DFT-r2SCAN predicts that GaSb (F-43m) with Si on 6.25% of the Ga sites (1.1×10²¹ cm⁻³) (periodic array of neutral dopants, at the undoped r2SCAN+rVV10 lattice, no spin-orbit coupling) (remark: not checked against measurements) has an undoped-host L-valley offset E_L − E_c of 0.195 eV, a change from undoped to doped in the band-edge-referenced energy of the L conduction valley of 0.039 eV, an energy separation of the Δ valley at 0.81 ΓX from the conduction band edge in the undoped material of 0.559 eV and a doping-induced change in the Δ-valley energy (k = 0.81 ΓX) relative to the conduction band edge of 0.046 eV.
HSE06 on r²SCAN geometries predicts that GaP (F-43m) with In on 3.12% of the Ga sites (7.7×10²⁰ cm⁻³) (periodic array of neutral dopants, at the undoped r2SCAN lattice, no spin-orbit coupling) (remark: not checked against measurements) has an undoped-host L-valley offset E_L − E_c of 0.240 eV, a change from undoped to doped in the band-edge-referenced energy of the L conduction valley of 0.010 eV, a Γ-valley offset from the conduction band edge in the undoped material of 0.508 eV and a change from undoped to doped in the band-edge-referenced energy of the conduction valley at k = 0 of 0.021 eV.